DFT results

Pd3NiCu2(110) surface [P4/mmm], 8.3 Å slab | HISS | computed band gap 0.00 eV